- Nb₃Co₅ [Cmmm]: r²SCAN mean Nb Bader volume 13.5 Å^3, mean Co Bader volume 13.6 Å^3
- Sc₄Co₃In [P4/mmm]: r²SCAN reflectance at 450 nm 49 %, reflectance at 550 nm 45 %, reflectance at 633 nm 44 %, reflectance at 650 nm 45 %
- Sc₅Ru₄Cd [P4/mmm]: r²SCAN CIELAB lightness L* 72, CIE 1976 a* coordinate -3, CIE b* 3, C*_ab 5
- C20H20Cu5N6O14 [P-1]: r2SCAN+rVV10 effective mass of electrons in the [110] direction 13 m_0
- Sn₃SbAs₂ [Fmm2]: r2SCAN+rVV10 elastic modulus c11 152 GPa, elastic modulus c12 35.8 GPa, elastic modulus c13 24.6 GPa, elastic modulus c22 156 GPa, elastic modulus c23 27.2 GPa, elastic modulus c33 65.3 GPa
- Y₈NSe₃S₃ [R3̄m]: r²SCAN electron occupation of the 3p subshell per sulfur atom 4.6, barycentre of the filled part of the S 3p band referenced to the Fermi energy -5.52 eV
- GeTa₃(PO₄)₆ [R3]: r2SCAN shifted to the HSE06 gap RI (long-wavelength limit) 2.24, ε_∞ 5.01, index of refraction at 589 nm 1.62, double refraction at long wavelengths 0.687, refractive-index anisotropy at 589 nm 0.291, direct absorption edge (α = 1 μm⁻¹) 0.73 eV
- Ag₂MoO₅ [C2/c]: r²SCAN conduction-band effective mass 5.30 m_0